DFT results

Ba4NiO5 (P4/nmm); a learned potential, harmonic, on a structure that the potential relaxed and DFT didn't; MLIP-predicted lowest ω_opt(Γ) (< 0 if imaginary) 32 1/cm; maximum phonon frequency at Γ from a machine-learned interatomic potential (no NAC) 537 1/cm; lowest cell-doubling zone-boundary phonon frequency (MLIP, imaginary modes shown as negative) 16 1/cm; largest imaginary phonon frequency from a machine-learning potential (given as negative, 0 if none) 0 1/cm; highest phonon frequency from a machine-learned interatomic potential 597 1/cm; average phonon frequency from a machine-learning interatomic potential 205 1/cm
Fe1 O8 V3 (P1); r²SCAN+U; calculated Eg^dir 0.75 eV